Computed values

According to r2SCAN+SOC, tetragonal TaVPd2 (P4mm, no. 99) has a volume of 15.3 Å³/atom.